Calculated properties

ZrHfSe₂Te₂ [P3m1], superlattice with 1/1 periodicity / DFT (LDA) / DOS within ~0.4 eV of E_F: 0.257 states/eV per atom
AlNiPdPt [Pmmm] / DFT-HSE06 / DOS within ~0.4 eV of E_F: 0.200 states/eV per atom / spin polarization P close to the Fermi level: -18.43 % / largest atomic spin magnetic moment: 0.928 Bohr magnetons
VZn₂Se₂S₂ [C2], superlattice with 1/1 periodicity / DFT-PBEsol / DOS within ~0.4 eV of E_F: 0.317 states/eV per atom / spin polarization P close to the Fermi level: 90.70 % / largest atomic spin magnetic moment: 1.023 Bohr magnetons
RhIrV₂ [Cmmm], superlattice with 1/1 periodicity / WC / DOS within ~0.4 eV of E_F: 0.819 states/eV per atom
Ti2Rh [I4/mmm] / DFT-PBEsol / DOS within ~0.4 eV of E_F: 0.631 states/eV per atom
MoTiS₂TeSe [P3m1], superlattice with 1/1 periodicity / DFT-HSE06 / DOS within ~0.4 eV of E_F: 0.243 states/eV per atom
B2 CdNd / DFT-r2SCAN (remark: doubtful: the cells may be in different spin or electronic states, so their differences needn't come from the stated change) / DOS within ~0.4 eV of E_F: 2.761 states/eV per atom / spin polarization P close to the Fermi level: 76.33 % / largest atomic spin magnetic moment: 3.616 Bohr magnetons
Cu₄YLaLi₂P₄ [P3̄m1], superlattice with 2/2 periodicity / DFT-PBEsol / DOS within ~0.4 eV of E_F: 0.108 states/eV per atom
PbSnIr₂ [P6̄m2] / LDA (VWN) / DOS within ~0.4 eV of E_F: 0.500 states/eV per atom
rutile NbO₂ / DFT-r2SCAN / DOS within ~0.4 eV of E_F: 0.432 states/eV per atom
PbSnZr₆ [P6̄m2], superlattice with 1/1 periodicity / DFT-r2SCAN / DOS within ~0.4 eV of E_F: 0.898 states/eV per atom
Zn4Ga2MgAl [C2/m], 1 + 1 superlattice / DFT-r2SCAN / DOS within ~0.4 eV of E_F: 0.281 states/eV per atom
Zr2Ti2Mn3Rh [P4/mmm], 4 + 4 superlattice / DFT-PBEsol (remark: doubtful: it relaxed to a cell whose proportions differ from the given one's by over 8%) / DOS within ~0.4 eV of E_F: 0.879 states/eV per atom / spin polarization P close to the Fermi level: -29.15 % / largest atomic spin magnetic moment: 0.941 Bohr magnetons
InNiCoMg [F4̄3m] / PBEsol+SOC / DOS within ~0.4 eV of E_F: 0.670 states/eV per atom / largest atomic spin magnetic moment: 0.258 Bohr magnetons / maximum on-site orbital magnetic moment (absolute value): 0.025 Bohr magnetons
Co₂Fe₃Mn₃ [P2₁/m], superlattice with 2/2 periodicity / HSE12 (remark: doubtful: the average over energy may be far from the value at the Fermi level itself, and can even change the other way) / DOS within ~0.4 eV of E_F: 0.487 states/eV per atom
ZrGe [Pnma] / DFT-r2SCAN / DOS within ~0.4 eV of E_F: 0.299 states/eV per atom